Computed values

Task: estimate the HSE06 ΔSCF on r²SCAN+rVV10 geometries result for a Mo atom (in ClMoO2; bonded to 2 O and Cl, and to 2 O of the surface) of the adsorbed product of the step O-H* + MoO2Cl2 → O-MoO2Cl* + HCl on amorphous HfO₂ surface at a coverage of 6.7 OH per nm² (θ = 0.84 nm⁻²) (remark: its lab check passed, but had no case like this; one small patch, and a learned potential made the glass; its calibration, in a metal, may not carry over; the product may have lower forms; less sure, as electrons probably drifted into a level that the hole pulls down; functionals disagree widely; less sure for a transition metal in a compound).
Answer: Mo 3d5/2 core-electron binding energy (CEBE) from the adsorbate-free substrate's vacuum level on a scale anchored to one measured line 237.74 eV

Task: estimate the r²SCAN ΔSCF on r²SCAN+rVV10 geometries result for a surface Mo atom (bonded to 2 O and 10 Mo, and to S of the adsorbate; 1.1 Å below the adsorbate-free surface's top heavy atom) beside reacted H2S (split into SH (on Mo) and H (on Mo)) on p(2×1)-O/Mo(110) (0.5 ML, threefold hollow) (θ = 0.89 nm⁻²) (remark: other products may be lower).
Answer: Mo 3d5/2 BE (vs. EF, one-point calibration to experiment) 228.30 eV, Mo 3d5/2 binding energy shift relative to the substrate peak 0.41 eV, Mo 3d5/2 core-level shift excluding final-state screening, relative to the same line of the substrate 0.50 eV and relaxation contribution to the Mo 3d5/2 chemical shift with respect to the substrate peak -0.09 eV

Task: estimate the HSE06 ΔSCF on r²SCAN+rVV10 geometries result for a Mo atom (in Cl4Mo; bonded to 4 Cl, and to 3 O of the surface) of the adsorbed product of the step MoCl5 → MoCl4* + Cl* on clean α-Al₂O₃(0001) (θ = 0.73 nm⁻²) (remark: its lab check passed, but had no case like this; its calibration, in a metal, may not carry over; the product may have lower forms; less sure, as electrons probably drifted into a level that the hole pulls down; about the mean of a spin-split line; functionals disagree widely; less sure for a transition metal in a compound).
Answer: Mo 3d5/2 core-electron binding energy (CEBE) from the adsorbate-free substrate's vacuum level on a scale anchored to one measured line 237.64 eV

Task: estimate the r²SCAN ΔSCF on r²SCAN+rVV10 geometries result for a Mo atom (bonded to 2 O and 2 Cl) of intact adsorbed MoO2Cl2 on fluorine-passivated Si(100)-2×1 surface with a single F on every dimer atom (θ = 0.85 nm⁻²) (remark: its lab check passed, but had no case like this; its calibration, in a metal, may not carry over; a bond of the surface opens; less sure, as electrons probably drifted into a level that the hole pulls down; less sure for a transition metal in a compound).
Answer: Mo 3d5/2 core-electron binding energy (CEBE) from the adsorbate-free substrate's vacuum level on a scale anchored to one measured line 237.28 eV